1. a-InGaZnO₄ model prepared by cooling at 3 K/ps, Zn atom (bonded to 4 O; 2.50 Å from the defect) at interstitial H (charge -1; as a hydroxyl; nearest metals Zn at 2.5 Å, Ga at 2.7 Å, Ga at 2.8 Å, Zn at 2.8 Å and In at 2.9 Å): HSE06 on r2SCAN geometries (remark: such values missed their lab check; a learned potential made the glass; metals trap two of the electrons, and in HSE06 such forms are almost never as stable as charge +1) ⁶⁷Zn quadrupolar coupling constant C_Q 28.2 MHz